Calculated properties

NaCuAlF6 (space group P-31c)
functional: r2SCAN
energy above the convex hull: 25 meV/atom
E_coh per atom: 4.53 eV per atom
mass density: 3.51 g/cc